DFT results

tetragonal ScNbGe(001) surface (space group I4/mmm, tetragonal), 14.8 Å film
functional: HSE12
remark: doubtful: it includes the strain energy of another functional's geometry
surface energy: 1.0 J/m²

YScSe2 (space group P-3m1), (10-10) surface, 9.9 Å film
functional: HISS
remark: doubtful: it includes the strain energy of another functional's geometry
surface energy: 0.8 J/m²